Calculations on a freestanding (101)-oriented ZrO2 thin film 8 cation layers thick, cut from the ferroelectric orthorhombic Pca2_1 phase (polarization along c, per 37 Å² cell: 4 H2O on each side, 1 H⁺ removed from the positive side and added to the negative side) with r2SCAN+rVV10 (remark: not checked against measurements) yield a surface energy per unit area (mean of both faces, relative to the crystal and free H2O at 0 K) of -0.49 J m-2, an energy with respect to the bulk monoclinic (P21/c) phase and isolated H2O at 0 K of -106.5 meV per cation, a parent bulk phase energy with the monoclinic (P21/c) bulk set to zero of 34.8 meV per cation and an energy change per cell on H2O uptake, relative to the bare film (negative if favourable) of -12.180 eV.